First-principles data

C (Fd-3m), in tension along [211], other stresses relaxed by RPBE -> σ_true (tension, ε = 1%) 10.8 GPa, σ_true (tension, ε = 2.5%) 25.7 GPa, σ_true (tension, ε = 5%) 47.5 GPa, σ_true (tension, ε = 7.5%) 65.1 GPa, σ_true (tension, ε = 10%) 78.2 GPa, σ_true (tension, ε = 12.5%) 85.2 GPa
gaseous TeH(SiMe3), name: hydrido(trimethylsilyl)tellurium by CCSD(T)//ωB97X-D3(BJ) (remark: not checked against measurements; the ion is at best metastable) -> adiabatic electron affinity -0.21 eV, anion VDE 1.23 eV